Simulation summary

Within HSE06 (partly with r2SCAN force constants) + T-matrix and Boltzmann transport, a Sn substitutional on C in 4H-SiC (P6₃mc, no. 186) (4H phase, neutral defects on hexagonal C sites, average over crystal directions) (remark: the same calculation in r2SCAN missed its lab check; from a small supercell, whose images affect the defect strongly) is found to have a defect concentration for a 10% reduction in lattice thermal conductivity at 300 K of 9.9e+17 cm^-3 and a defect concentration for a 50% reduction in lattice thermal conductivity at 300 K of 3.1e+19 cm^-3.
A P substitutional on B in c-BN (q = +2, without phonon-carrier scattering) was studied in r2SCAN + T-matrix and Boltzmann transport (remark: this method missed its lab check on dopants that give free carriers; the defect's scattering is probably a little low), where its defect concentration for a 10% reduction in lattice thermal conductivity at 300 K equals 1.1e+19 cm^-3 and its defect concentration for a 50% reduction in lattice thermal conductivity at 300 K equals 1.9e+20 cm^-3.
Within PBEsol (partly with r2SCAN force constants) + T-matrix and Boltzmann transport, I on C's site in C (Fd-3m) (charge +1, no free-carrier scattering) (remark: the same calculation in r2SCAN missed its lab check on dopants that give free carriers; from a small supercell, whose images affect the defect strongly; the force constants are rough) is found to have a defect concentration for a 10% reduction in lattice thermal conductivity at 300 K of 8.5e+17 cm^-3 and a defect concentration for a 50% reduction in lattice thermal conductivity at 300 K of 1.3e+19 cm^-3.
Within r2SCAN + T-matrix and Boltzmann transport, a Ge substitutional on P in InP (indium phosphide) (q = -1, without phonon-carrier scattering) (remark: this method missed its lab check on dopants that give free carriers; the defect's scattering is probably a little low) is found to have a defect concentration for a 10% reduction in lattice thermal conductivity at 300 K of 7.8e+18 cm^-3 and a defect concentration for a 50% reduction in lattice thermal conductivity at 300 K of 1.6e+20 cm^-3.
A Be substitutional on Ga in ZnInGaO₄ (zinc indium gallium oxide) (R3m, no. 160) (modeled as ordered, net charge -1 per defect, ignoring phonon scattering by free carriers, mean over all directions) was studied in r2SCAN + T-matrix and Boltzmann transport (remark: this method missed its lab check on dopants that give free carriers; the defect's scattering is probably a little low; the real, disordered material conducts heat much less well), where its defect concentration for a 10% reduction in lattice thermal conductivity at 300 K equals 5.9e+19 cm^-3.
Within r2SCAN + T-matrix and Boltzmann transport, a Ge substitutional on Al in AlN (aluminum nitride) (q = -1, without phonon-carrier scattering, orientational average) (remark: this method missed its lab check on dopants that give free carriers; the defect's scattering is probably a little low) is found to have a defect concentration for a 10% reduction in lattice thermal conductivity at 300 K of 1.9e+18 cm^-3 and a defect concentration for a 50% reduction in lattice thermal conductivity at 300 K of 3.3e+19 cm^-3.
Substitutional Rh in Si (q = +1, without phonon-carrier scattering) was studied in r2SCAN + T-matrix and Boltzmann transport (remark: this method missed its lab check on dopants that give free carriers), where its defect concentration for a 10% reduction in lattice thermal conductivity at 300 K equals 3.8e+18 cm^-3 and its defect concentration for a 50% reduction in lattice thermal conductivity at 300 K equals 8.1e+19 cm^-3.